HSE06 on r2SCAN geometries run on underdense amorphous InGaZnO4 of density 5.53 g/cm³, Ga atom (bonded to 4 O; 3.67 Å from the defect) at interstitial H (charge +1; as a hydroxyl; nearest metals Zn at 2.3 Å, Ga at 2.5 Å, In at 2.6 Å, Zn at 2.8 Å and In at 2.9 Å) (remark: such values missed their lab check; a learned potential made the glass) finished: ⁷¹Ga C_Q = -20.3 MHz